[HISS] an O vacancy with 2 N in place of 2 O beside it near the interface of amorphous Al2O3 on ZnO(11-20), 0.5 Å into the amorphous Al2O3 from interface 1 (remark: one site in one model; shallow levels aren't counted; a nearby site is lower; a lower state of another sort isn't counted): stable charge state at the VBM of ZnO = 2 e, charge state with the lowest formation energy for EF at the CBM of ZnO = 0.00 e